CdZn3(CN2)4 [C2] | an optimally tuned hybrid (PBE-based) | tuned percentage of short-range HF exchange 29.4 % | quadratic spread of the Wannier function used to tune the functional 1.22 Å²
V3Mg3BaTlO12 [Imma, orthorhombic] | an optimally tuned hybrid (PBE-based) | tuned percentage of short-range HF exchange 21.5 % | quadratic spread of the Wannier function used to tune the functional 1.93 Å²